Within GGA-PBEsol, Ru_Ni at the Σ7 (321)[1̄11] STGB in CsCl-type NiAl (boundary loaded with 1.09 solute atoms per nm²) (remark: not checked against measurements) is found to have a segregation energy at the most favourable site relative to the corresponding bulk NiAl site, negative if bound of -0.13 eV.